Simulation summary

## Cr4Zn2CO (space group P-3m1)
r2SCAN results
remark: not the ground state; doubtful; without LO-TO splitting
maximum zone-center phonon frequency (no LO-TO splitting): 722 1/cm